Calculated properties

DFT-r2SCAN gives an In atom (neighbours O at 2.12, 2.14, 2.21 and 2.31 Å; H at 1.80 Å; nearest metal In at 3.14 Å; 1.8 Å from the defect) at an O vacancy holding one H (charge -1; as H on metal; the missing O was bonded to 2 In and 2 Zn; nearest metals In at 2.0 Å, Zn at 2.0 Å, In at 2.5 Å, Zn at 2.8 Å and Ga at 3.6 Å) in amorphous InGaZnO4 (remark: not checked against measurements; a learned potential made the glass; it may ionize in a larger cell; metals trap two of the electrons, and in HSE06 such forms are almost never as stable as charge +1; without the cell's charged background, about 0.2 eV higher per unit of positive charge; with the core hole its sign may differ) an initial-state In 1s binding-energy shift (relative to its element's mean in the defect-free film) of 0.53 eV and an initial-state In 1s binding-energy shift (relative to the same atom without the defect) of 0.46 eV.